Within scalar-relativistic LDA, a two-atom system of uncharged Pd and Lu in free space (lowest-energy state found, with respect to the isolated atoms) (remark: not checked against measurements) is found to have an interaction energy (0.35 Å apart) of 10799.3 eV, an interaction energy (0.4 Å apart) of 7370.0 eV, an interaction energy (0.45 Å apart) of 5120.9 eV, an interaction energy (0.5 Å apart) of 3587.0 eV, an interaction energy (0.6 Å apart) of 1895.2 eV and an interaction energy (0.7 Å apart) of 1071.3 eV.
CH3CH2CH adsorbed on Ir(111) was studied in RPBE//rev-vdW-DF2 (remark: the same calculation in rev-vdW-DF2 missed its lab check), where its formation energy (against CH4(g) and H2(g)) equals 2.74 eV.
interstitial O in a stack of amorphous HfO2 between TaN(001) electrodes with 4.8 more O per nm² (3.2 Å inside the electrode from interface 1, 8.0×10¹³ per cm²) was studied in DFT-r2SCAN (remark: one site in one model; includes a wider rearrangement of the stack; only its sign was checked against measurements), where its shift of the electron barrier (positive if the effective work function rises) equals 0.03 eV.
Within LC-ωPBE, an interfacial Si dangling bond with two Si and one O neighbours at SiO2 on Si0.75Ge0.25(001) coherently strained to Si (0.7 Å into the Si0.75Ge0.25 from interface 2, total charge 0, reaction: Si• + H2O → Si-OH + H) (remark: one path at one site in one model; the released atom ends up bonded, not free; an end point may not be fully relaxed; more than one step, with one saddle converged; not checked against measurements) is found to have an energy of the transition state relative to the neutral dangling bond alone and H2O in the gas of 1.24 eV.
Within HSE06 on r²SCAN geometries, an O atom (bonded to 2 In, 1 Ga and 1 Zn; 3.95 Å from the defect) at interstitial H (charge -1; as H on metal; nearest metals In at 1.9 Å, In at 1.9 Å, In at 2.5 Å, In at 2.8 Å and Zn at 3.3 Å) in a-InGaZnO (In:Ga:Zn = 5:1:3) (remark: such values missed their lab check; a learned potential made the glass; usually not the lowest form at this charge) is found to have a quadrupole coupling C_Q of ¹⁷O of -2.86 MHz.
Within HSE06 (partly with r²SCAN force constants) + T-matrix, the oxygen interstitial in diamond (carbon) (uncharged) (remark: not checked against measurements; from a small supercell, whose images affect the defect strongly) is found to have a resonant phonon-scattering frequency of 3.9 THz.
Within HISS, the complex formed by an oxygen-site vacancy and a substitutional fluorine impurity at the oxygen site in monoclinic hafnium oxide (O sites with 3 Hf ligands, mean bond length 2.08 Å, and 3 Hf ligands, mean bond length 2.08 Å, net spin moment 0 μB when the charge is +3 and 1 μB when it is +2) (remark: the pair isn't bound at some charges; such values missed their lab check) is found to have a vertical emission energy if radiative (electron capture at charge +3) of 1.09 eV and a vertical photoionization energy (electron release from charge +2) of 3.88 eV.
Within DFT-r2SCAN, an In atom (bonded to 6 O at 2.10 to 2.31 Å) in a-InGaZnO (In:Ga:Zn = 3:1:2) (undefected host, quenched structure no. 5) (remark: such values missed their lab check, which had only other elements; a learned potential made the glass) is found to have a quadrupole coupling C_Q of ¹¹⁵In of 210 MHz and a field-gradient asymmetry η of 0.28.
The band of the torsion of CH3 bonded to N (3 modes per cell) at the reacting site before the step O-Hf(C5H5)(NMe2)2* → O-HfH(C5H5)(NMe2)* + MeN=CH2 (earlier: HfCp(NMe2)3 binds at O-H and loses NMe2 as HNMe2) on α-cristobalite SiO2(101) with 4.9 single silanols per nm² (1.6 nm² cell) was studied in r²SCAN+rVV10 (remark: not checked against measurements; less sure, as it couples to atoms that were held), where its infrared intensity (per cell, field normal to the surface) equals 6.6 km/mol.
The initial uptake of WCl5 after the inhibitor aniline (100 Pa; a layer with a one-molecule gap in each cell wherever it stays) on bare TiN(100) versus amorphous SiO2 with 4.1 OH per nm² (precursor at 10 Pa) was studied in transition-state theory on r²SCAN+rVV10 (no better than guessing on published processes) (remark: this method missed its lab check on sticking probabilities; first steps on ideal surfaces, not a film's selectivity; one patch of a glass that a learned potential made; the slab has a lower form; this approach missed its lab check on selectivity; uptake on TiN(100) is rough), where its log10 of the uptake rate on TiN(100) over that on SiO2 (250 °C) equals 0.1, its log10 of the uptake rate on TiN(100) over that on SiO2 (400 °C) equals 0.7 and its log10 of the uptake rate on TiN(100) over that on SiO2 (550 °C) equals 1.2.
Within r²SCAN+rVV10, a short-circuited thin-film capacitor of (001)-oriented P4mm KNbO3 contacted by the IrO2 planes of two SrIrO3(001) electrodes (17 cation planes thick, ending in KO, cubic perovskite SrIrO3 strained to fit the film, abrupt single-domain model, at the interface that the polarization points away from) (remark: not checked against measurements) is found to have an areal density of contacts from the film's K to the electrode's Ir of 25.4 per nm², a shortest length of contacts from the film's K to the electrode's Ir of 3.39 Å, a mean length of contacts from the film's K to the electrode's Ir of 3.39 Å, an areal density of contacts from the film's K to the electrode's Sr of 6.3 per nm², a shortest length of contacts from the film's K to the electrode's Sr of 3.88 Å and a mean length of contacts from the film's K to the electrode's Sr of 3.88 Å.
Within transition-state theory on r²SCAN+rVV10, an W adatom on W(110) (remark: this method missed its lab check on barriers) is found to have a rate per path of hopping in the easiest direction (25 °C) of 6.6e-05 s⁻¹, a rate per path of hopping in the easiest direction (100 °C) of 0.13 s⁻¹, a rate per path of hopping in the easiest direction (250 °C) of 730 s⁻¹ and a rate per path of hopping in the easiest direction (400 °C) of 88000 s⁻¹.
Within optB88-vdW//rev-vdW-DF2, H* on Rh(111) with 5.1 pre-adsorbed H* per nm² (1.57 nm² of surface per periodic cell) (remark: the same calculation in rev-vdW-DF2 missed its lab check on clean surfaces; the clean surface's cell may differ in width) is found to have a change in adsorption energy from the clean surface (positive if weaker) of 0.02 eV.
A C atom (bonded to 3 F and C; one of 2 alike) of intact adsorbed hexafluoroacetylacetone (enol) on clean Cu(111) (surface concentration Γ = 1.14 nm⁻²) was studied in RPBE ΔSCF on r²SCAN+rVV10 geometries (remark: its lab check passed, but had no case like this), where its core-level C 1s binding energy (from the Fermi level, calibrated to one measured line) equals 291.02 eV.
Within B3LYP-D4/C-PCM with no outer waters, aqueous [Cu(C4H5O6)(H2O)5]⁺ (octahedral, doublet, ligand bound by 1 carboxyl O, protonated at alcohol O ×2 and carboxyl O; ligand, in any protonation state: L-tartrate) is found to have a O-H bond length of the most positive H of 0.972 Å, a zero-point energy of 596.9 kJ/mol and a coordination number of Cu of 6.
Within transition-state theory on RPBE//r²SCAN+rVV10, the etch step SF6(g) → F (on 1 Al) + SF5 (on 2 Ru), where the SF5 is held only through its F, with no bond from its S to the surface (SF6 breaking its S-F bond) on bare RuAl(110) (1.00 nm² cell) (remark: not checked against measurements; its electronic state is in doubt; r2SCAN+rVV10's magnetism here may be an artefact) is found to have a log10 of the rate of crossing the barrier in s⁻¹ (from the gas at 1 Torr, per free site, 25 °C) of -3.2, a log10 of the rate of crossing the barrier in s⁻¹ (from the gas at 1 Torr, per free site, 250 °C) of -0.1 and a log10 of the rate of crossing the barrier in s⁻¹ (from the gas at 1 Torr, per free site, 600 °C) of 1.8.
the reaction CH3C(O)O* → CH2C(O)O* + H* on Mo(111) was studied in rev-vdW-DF2, where its C-H distance in the transition state (breaking bond) equals 1.45 Å, its magnitude of the transition state's imaginary frequency (rigid slab) equals 1087 cm-1, its net Bader charge on the adsorbate in the transition state equals -1.07 e and its zero-point correction to the forward barrier equals -0.17 eV.
Substitutional Cr on the Ru site at the maximum of the generalized stacking fault energy (GSFE) curve for 1/3[1-100] slip on the (0001) plane in ruthenium (Ru) (space group P6_3/mmc) was studied in DFT-r2SCAN (remark: not checked against measurements; this method probably overstates the magnetism), where its segregation energy (on the site nearest the fault plane, negative if bound) equals -0.163 eV and its change in the fault energy per 1% of sites (estimated for a dilute random solution) equals -9.7 mJ/m².
a two-atom system of uncharged B and Cr in free space (b = 0 trajectory on the lowest electronic state found, as a function of relative translational energy) was studied in scalar-relativistic LDA (remark: not checked against measurements), where its distance of closest approach (at 1000 eV) equals 0.3094 Å and its distance of closest approach (at 3000 eV) equals 0.1875 Å.
Within PBEsol on rescaled r²SCAN geometries, hydrogen trapped by the silicon vacancy in vanadium disilicide (VSi2) (space group P6_222) (H coordinated by 2 V and 1 Si) (remark: not checked against measurements) is found to have a binding energy of interstitial H to the vacancy (positive if they attract, without zero-point energy) of 1.01 eV and a binding energy of interstitial H to the vacancy (positive if they attract, with zero-point energy from r2SCAN) of 1.07 eV.
A substitutional gadolinium impurity at the titanium site in anatase (titanium dioxide) was studied in DD-RSH-CAM (remark: this method missed its lab check; 4f levels left out), where its transition level above valence band (0/-1) equals 1.82 eV and its transition level below conduction band (0/-1) equals 2.84 eV.
Within DFT-r2SCAN, an In atom (bonded to 6 O; 3.80 Å from the defect) at an O vacancy (charge 0; the missing O was bonded to 2 In and 2 Ga; nearest metals Ga at 1.5 Å, Ga at 1.7 Å, In at 2.3 Å, In at 2.4 Å and Ga at 3.4 Å) in a-InGaZnO (In:Ga:Zn = 4:1:1) (remark: such values missed their lab check, which had only other elements; a learned potential made the glass; the structure isn't a minimum in HSE06) is found to have a quadrupole coupling C_Q of ¹¹⁵In of -206 MHz and a field-gradient asymmetry η of 0.48.
Within HSE06 on r²SCAN geometries, an O atom (bonded to 2 In and 2 Zn; 3.78 Å from the defect) at an O vacancy holding one H (charge -1; as H on metal; the missing O was bonded to 1 In and 2 Zn; nearest metals In at 1.7 Å, Zn at 1.8 Å, Zn at 1.9 Å, Zn at 2.5 Å and Zn at 3.2 Å) in amorphous InGaZnO4 of low density (5.24 g/cm³) (remark: such values missed their lab check; a learned potential made the glass; metals trap two of the electrons, and in HSE06 such forms are almost never as stable as charge +1) is found to have a quadrupole coupling C_Q of ¹⁷O of 0.89 MHz.
The band of the antisymmetric Si-H stretch of SiH3 bonded to Si (one mode per cell) at the reacting site after the step SiH4(g) → SiH3* + H* (at the two atoms of one dimer (bare Si and bare Si)) on clean Si0.25Ge0.75(001)-2×1 (cell covering 2.5 square nanometres) was studied in rev-vdW-DF2 (remark: the product may have lower forms), where its mean length of the stretching bonds equals 1.497 Å.
the dissociation of GeCl2I into GeClI and Cl in the gas phase was studied in B2GP-PLYP-D3(BJ)//ωB97X-D3(BJ) (remark: not checked against measurements), where its bond dissociation energy at 0 K equals 2.07 eV.
Within r²SCAN+rVV10, Be-doped layered hexagonal ZnO (16.7% of cation sites, layers held flat) (fully relaxed Zn40Be8O48 supercell, one special quasi-random structure) (remark: not checked against measurements) is found to have a lattice constant a of 3.265 Å and a lattice constant c of 4.602 Å.
Within ωB97M-V//ωB97X-D3(BJ), gaseous AsH(OH) (name: hydrido(hydroxo)arsenic) (remark: not checked against measurements) is found to have a vertical ionization energy of 8.37 eV, an adiabatic ionization energy of 8.26 eV, a vertical electron affinity of 0.61 eV, an adiabatic electron affinity of 0.93 eV and an anion vertical detachment energy of 1.16 eV.
The reaction CoCp2 → Co(C5H5)* + C5H5* (CoCp2 = bis(cyclopentadienyl)cobalt) on Cu2O(100) surface bearing 5.6 bridging OH groups per nm², representing the native oxide of copper (cell footprint 1.43 nm²) was studied in rev-vdW-DF2//r²SCAN+rVV10 (remark: not checked against measurements), where its reaction energy (from the separated reactants to the adsorbed products) equals 1.12 eV.
A substitutional silicon impurity at the tantalum site in ferroelectric lithium tantalate (space group R3c) (Δμ_i = 0 for all elements, relative to the elemental phases) was studied in DFT-HSE06 (remark: a hybrid suits this metal reservoir poorly; not checked against measurements), where its formation energy with Fermi level in mid gap equals 3.19 eV, its most stable charge with Fermi level in mid gap equals -1 e, its formation energy with Fermi level at valence band top (charge +3) equals -0.52 eV and its formation energy with Fermi level at valence band top (charge -1) equals 5.93 eV.
Within HSE06 on r²SCAN+rVV10 geometries, wurtzite AlN with In on 25% of the cation sites (stress-free, one quasi-random Al36In12N48 cell, uniform polarization reversal through the layered hexagonal structure) (remark: not checked against measurements) is found to have a switching barrier of 333.4 meV per formula unit.
Within DD-PBE0 on HSE06 geometries, the scandium interstitial in silicon (Si) (charge +2, spin 1/2, about C3v symmetry, nucleus: Si with 4 Si at 2.33 to 2.35 Å, 4.82 Å from the atom with the most spin) (remark: the isotropic part lacks core polarization) is found to have an isotropic ²⁹Si hyperfine coupling a of -18.0 MHz and an axial ²⁹Si hyperfine coupling b (A∥ = a + 2b) of -0.10 MHz.
F interstitial in 1:2:1 (In:Ga:Zn) amorphous In-Ga-Zn oxide (at a site where it rests at charge -1 as a fluoride ion, with F bonded to Ga at 2.11 Å, Zn at 2.12 Å, Ga at 2.34 Å, In at 2.49 Å, Fermi level at the conduction band minimum, against ½F2) was studied in DFT-r2SCAN (remark: a learned potential made the glass; not checked against measurements; one site in one model), where its formation energy (charge -1) equals -3.05 eV.